First-principles data

zinc tetracyanoplatinate in P4$_{2}$/mcm
functional: r²SCAN + SOC
SOC-induced valence-band spin splitting: 0.00 meV
valence-band spin-splitting coefficient α: 0.00 eV Å
spin splitting Δ$_{CB}$: 0.00 meV
spin-splitting parameter α of the conduction band: 0.00 eV Å

tetragonal ZrOS in P4/nmm
functional: DFT (r2SCAN)
m$_{e}$* (∥ ab): 0.36 m0
electron effective mass along the c axis: 0.83 m0

Mn2Fe4GeSi in R-3m
functional: DFT (r2SCAN)
enthalpy of formation: -0.08 eV per atom

FeTi$_{5}$Sb$_{3}$ in P6$_{3}$/mcm
functional: DFT (r2SCAN)
on-site magnetic moment m_Fe: 2.51 μ_B
on-site magnetic moment m_Sb: 0.04 μ_B